Calculated properties

| Crystal | System | Method | Remark | net Pt atom uptake per ALD cycle at 200 °C [atoms/nm²] | net Pt atom uptake per ALD cycle at 300 °C [atoms/nm²] | net Pt atom uptake per ALD cycle at 400 °C [atoms/nm²] |
|---|---|---|---|---|---|---|
| thermal atomic layer deposition of Pt on Pt(111) using Pt(CH3)3Cp followed by O<sub>3</sub> | doses: 10 Pa for 2 s then 100 Pa for 10 s, with 5 s purges | a mean-field microkinetic model on optB88-vdW//rev-vdW-DF2 (worse than guessing on published processes) | this model missed its lab check; the precursor already loosens a ligand as it lands; the model has no sink for the precursor's carbon, so any that stays limits growth; saturation is unsure, as dense layers rebuild the surface; self-limited growth | 2.2 | 3.1 | 2.4 |